{"formula": "one Ru atom filling a single Al vacancy in the top atomic layer of the Al-terminated (110) facet of Al3Ti", "xc": "r²SCAN+rVV10 on rescaled rev-vdW-DF2 geometries", "remark": "the same calculation in rev-vdW-DF2 missed its lab check on pure metals", "substitution energy (Ru taken from solid Ru, Al returned to solid Al) [eV]": 0.78, "segregation energy (from the like site 5.4 Å deep, negative if this site is favored) [eV]": 0.45}
{"formula": "Ga in place of one W atom 5.1 Å below the Si-terminated tetragonal WSi2(112) surface", "xc": "rev-vdW-DF2", "remark": "this method missed its lab check on pure metals", "substitution energy (Ga taken from gaseous GaH3 minus 3/2 H2, W returned to solid W) [eV]": 1.66}
{"formula": "N_Ni defect 1.7 Å beneath the Ni/Si-terminated (111) surface of NiSi", "case": "unit cell with b < a < c, N leaves the site during geometry optimization", "xc": "rev-vdW-DF2", "remark": "this method missed its lab check on pure metals", "substitution energy (N taken from gaseous NH3 minus 3/2 H2, Ni returned to ferromagnetic solid Ni) [eV]": 1.26, "segregation energy (from the like site 4.0 Å deep, negative if this site is favored) [eV]": -1.03}
{"formula": "I in place of one Si atom in the top plane of the Si-terminated MnP-type RhSi(011) surface", "case": "unit cell with b < a < c, I leaves the site during geometry optimization", "xc": "rev-vdW-DF2", "remark": "this method missed its lab check on pure metals", "substitution energy (I taken from gaseous HI minus ½ H2, Si returned to solid Si) [eV]": -0.44}
{"formula": "Si-terminated IrSi(011) slab with N substituted at one Si site 2.7 Å below the surface", "case": "unit cell with b < a < c, N leaves the site during geometry optimization", "xc": "r²SCAN+rVV10 on rescaled rev-vdW-DF2 geometries", "remark": "the same calculation in rev-vdW-DF2 missed its lab check on pure metals", "substitution energy (N taken from gaseous NH3 minus 3/2 H2, Si returned to solid Si) [eV]": 4.69, "segregation energy (from the like site 4.5 Å deep, negative if this site is favored) [eV]": -0.82}
{"formula": "Cu_Ta substitutional defect in amorphous Ru37Ta37N26", "case": "avg. over sites", "xc": "PBEsol on r²SCAN geometries", "remark": "not checked against measurements; a learned potential made the glass; only 2 sites gave a value", "substitution energy (against bulk Cu and bulk Ta) [eV]": 2.39}
{"formula": "Cu_Al defect 4.1 Å beneath the Al/Co-terminated (110) surface of CoAl", "xc": "BEEF-vdW on rescaled rev-vdW-DF2 geometries", "remark": "the same calculation in rev-vdW-DF2 missed its lab check on pure metals", "substitution energy (Cu taken from solid Cu, Al returned to solid Al) [eV]": 1.81}
{"formula": "C_Pd in the outermost atomic layer of Pd(100)", "case": "C displaced from the lattice site after relaxation", "xc": "RPBE on rescaled rev-vdW-DF2 geometries", "remark": "the same calculation in rev-vdW-DF2 missed its lab check on pure metals", "substitution energy (C taken from gaseous CH4 minus 2 H2, Pd returned to solid Pd) [eV]": 1.95, "segregation energy (from the like site 3.9 Å deep, negative if this site is favored) [eV]": -0.57}
{"formula": "O-doped ferromagnetic Ni(111) (one Ni site substituted, 4.0 Å below the surface)", "case": "O displaced from the lattice site after relaxation", "xc": "rev-vdW-DF2", "remark": "this method missed its lab check on pure metals", "substitution energy (O taken from gaseous H2O minus H2, Ni returned to ferromagnetic solid Ni) [eV]": 3.00}
{"formula": "Si-terminated TaSi2(10-12) with one Ta atom 3.3 Å below the surface replaced by W", "xc": "RPBE on rescaled rev-vdW-DF2 geometries", "remark": "the same calculation in rev-vdW-DF2 missed its lab check on pure metals", "substitution energy (W taken from solid W, Ta returned to solid Ta) [eV]": 0.55, "segregation energy (from the like site 4.2 Å deep, negative if this site is favored) [eV]": -0.03}
{"formula": "Al-terminated Al3Ta(110) slab with Sb substituted at one Al site 4.0 Å below the surface", "xc": "BEEF-vdW on rescaled rev-vdW-DF2 geometries", "remark": "the same calculation in rev-vdW-DF2 missed its lab check on pure metals", "substitution energy (Sb taken from gaseous SbH3 minus 3/2 H2, Al returned to solid Al) [eV]": 0.68}
{"formula": "δ-Ni2Si(100) slab in which one Ni atom 4.4 Å below the Ni-terminated surface is replaced by Sn", "case": "lattice parameters b < a < c", "xc": "r²SCAN+rVV10 on rescaled rev-vdW-DF2 geometries", "remark": "the same calculation in rev-vdW-DF2 missed its lab check on pure metals; the clean slab may be magnetic", "substitution energy (Sn taken from solid α-Sn, Ni returned to ferromagnetic solid Ni) [eV]": 3.29}
{"formula": "S in place of one Ir atom 2.2 Å below the Ir(111) surface", "xc": "BEEF-vdW on rescaled rev-vdW-DF2 geometries", "remark": "the same calculation in rev-vdW-DF2 missed its lab check on pure metals", "substitution energy (S taken from gaseous H2S minus H2, Ir returned to solid Ir) [eV]": 1.91, "segregation energy (from the like site 4.4 Å deep, negative if this site is favored) [eV]": -0.57}
{"formula": "Ru(10-11) slab with a single Si-for-Ru substitution at 2.3 Å depth", "xc": "rev-vdW-DF2", "remark": "this method missed its lab check on pure metals", "substitution energy (Si taken from solid Si, Ru returned to solid Ru) [eV]": -0.30, "segregation energy (from the like site 4.4 Å deep, negative if this site is favored) [eV]": 0.05}
{"formula": "Al in place of one Co atom 0.9 Å below the Co/Si-terminated CoSi(100) surface", "case": "Al relaxes off the site", "xc": "rev-vdW-DF2", "remark": "this method missed its lab check on pure metals; the clean slab may be magnetic", "substitution energy (Al taken from solid Al, Co returned to ferromagnetic solid Co) [eV]": 0.66}
{"formula": "N in place of one Si atom 2.3 Å below the Mo/Si-terminated tetragonal MoSi2(110) surface", "case": "N relaxes off the site", "xc": "RPBE on rescaled rev-vdW-DF2 geometries", "remark": "the same calculation in rev-vdW-DF2 missed its lab check on pure metals", "substitution energy (N taken from gaseous NH3 minus 3/2 H2, Si returned to solid Si) [eV]": 3.99, "segregation energy (from the like site 4.5 Å deep, negative if this site is favored) [eV]": -0.37}